Sn7Ni2Ca3 (space group Cmmm) / r²SCAN+rVV10, from the optical spectrum / conduction-electron plasma energy: 4.46 eV
CrB-type ScSi, wavelength: 250, thickness: 10 / PBEsol, from the optical spectrum / conduction-electron plasma energy: 3.94 eV
Cr2Mn3Ga (space group P-3m1) / r²SCAN, from the optical spectrum / conduction-electron plasma energy: 3.56 eV
NbTeSe (space group R3m) / r²SCAN, from the optical spectrum / conduction-electron plasma energy: 2.51 eV
MnNb3S6 (space group P6322) / r²SCAN, from the optical spectrum / conduction-electron plasma energy: 2.11 eV
rock-salt ZrSe (space group Fm-3m) / r²SCAN, from the optical spectrum / conduction-electron plasma energy: 8.06 eV
NbOsB (space group Pbam) / r²SCAN, from the optical spectrum / conduction-electron plasma energy: 2.79 eV
MoTi3 (space group Cmcm) / r²SCAN, from the optical spectrum / conduction-electron plasma energy: 3.63 eV
CrCa3S5 (space group P63/mcm) / r²SCAN, from the optical spectrum / conduction-electron plasma energy: 2.95 eV
Ti5Sr5O13 (space group P-1) / r²SCAN, from the optical spectrum / conduction-electron plasma energy: 1.38 eV
Ca7Bi3O2 (space group Cmmm) / r²SCAN, from the optical spectrum / conduction-electron plasma energy: 2.14 eV
HfSc3N4 (space group Cmmm) / r²SCAN, from the optical spectrum / conduction-electron plasma energy: 5.17 eV
MnFe4B2P (space group I4/mcm) / r²SCAN, from the optical spectrum / conduction-electron plasma energy: 3.61 eV
In3S (space group R-3m) / r²SCAN+rVV10, from the optical spectrum / conduction-electron plasma energy: 5.84 eV
InCu2Ca (space group Fm-3m) / r²SCAN, from the optical spectrum / conduction-electron plasma energy: 6.46 eV
Ir5La7 (space group C2/m) / r²SCAN, from the optical spectrum / conduction-electron plasma energy: 2.88 eV